Within HSE06, ZnHg2Mg2Te5 (#160) (R3m order with 0% unlike pairs) (remark: doubtful: it includes the strain energy of another functional's geometry) is found to have an energy relative to the R3m ordering with 25% unlike pairs of 1.977 meV atom⁻¹.